Simulation summary

Q: What does hybrid DFT (HSE06) give for TlSmSnBr6 (space group #149) (remark: 4f levels left out)?
A: The calculated Eg^dir is 4.03 eV, the calculated band gap with SOC is 3.63 eV and the calculated minimum direct band gap with spin-orbit coupling is 3.76 eV.

Q: What does DFT (r2SCAN) give for NbAl2 (space group #65)?
A: The average net Bader charge per Nb atom is -0.35 e and the average net Bader charge per Al atom is 0.18 e.

Q: What does r2SCAN+U give for CoFeV4O12 (space group #1)?
A: The electric field gradient Vzz at Co is 8.72 ×10²¹ V/m², the quadrupole asymmetry parameter for cobalt is 0.16, the magnitude of CQ(Co) is 88.5 MHz, the highest Co NQR frequency is 18.9 MHz, the electric field gradient Vzz at Fe is 18.9 ×10²¹ V/m² and the quadrupole asymmetry parameter for iron is 0.29.

Q: What does r2SCAN+rVV10 give for Tl2AgCuSe4 (space group #82)?
A: The stiffness matrix element C16 is -0.6 GPa.

Q: What does DFT (r2SCAN) give for Ba(O2)3 (space group #15)?
A: The stiffness matrix element C11 is 37.6 GPa, the stiffness matrix element C12 is 17.6 GPa, the stiffness matrix element C13 is 21.7 GPa, the stiffness matrix element C22 is 26.4 GPa, the stiffness matrix element C23 is 21.7 GPa and the stiffness matrix element C33 is 51.6 GPa.

Task: estimate the DFT (r2SCAN) result for LaCuO2 (space group #194).
Answer: hole effective mass mh* in the (001) plane 9.9 m₀ and m*h,∥c 1.6 m₀

Q: What does DFT (r2SCAN) give for La2Pd4In3 (space group #64)?
A: The real permittivity ε′ at 633 nm is -4.7 and the imaginary part of the dielectric function at 633 nm is 16.

Task: estimate the hybrid DFT (HSE06) result for MgFe2(PO4)2 (space group #15).
Answer: size of the largest magnetic moment inside any iron atomic sphere 3.48 Bohr magnetons

Q: What does r2SCAN+rVV10 give for ZrNb6Cl18 (space group #148)?
A: The conduction-band effective mass is 5.40 m₀.

Q: What does r2SCAN+U give for BiFeF6 (space group #148)?
A: The heat of formation is -2.58 eV per atom.

Task: estimate the r2SCAN+U result for AgCuRuO4 (space group #74).
Answer: electric field gradient Vzz at Ru 5.91 ×10²¹ V/m², quadrupole asymmetry parameter for ruthenium 0.90, magnitude of CQ(Ru) 65.8 MHz and highest Ru NQR frequency 17.7 MHz

Q: What does hybrid DFT (HSE06) give for Li3CuAl2O6 (space group C2/m)?
A: The calculated Eg^dir is 3.06 eV.

Task: estimate the r2SCAN+rVV10 result for In4Bi5 (space group C2/m).
Answer: nearest-neighbour In–In distance 3.03 angstrom and distance between the nearest indium and bismuth atoms 3.09 angstrom

Task: estimate the r2SCAN shifted to the HSE06 gap result for ZrSb4O12 (space group #139).
Answer: refractive index for 589 nm light polarised normal to the c axis 2.02 and c-axis refractive index at 589 nm 2.06

Q: What does r2SCAN+rVV10 give for In2CrGeSe6 (space group C2/c)?
A: The electric field gradient Vzz at In is 9.85 ×10²¹ V/m², the quadrupole asymmetry parameter for indium is 0.54, the magnitude of CQ(In) is 184 MHz, the highest In NQR frequency is 29.9 MHz, the electric field gradient Vzz at Cr is 0.96 ×10²¹ V/m² and the quadrupole asymmetry parameter for chromium is 0.91.

Task: estimate the r2SCAN + spin-orbit coupling result for Ag2HfTeO6 (space group Fm-3m).
Answer: energy separation of the spin-split valence bands 0.00 meV, linear-in-k valence-band spin-splitting parameter 0.00 eV Å, SOC-induced conduction-band spin splitting 0.00 meV and spin-splitting strength α in the conduction band 0.00 eV Å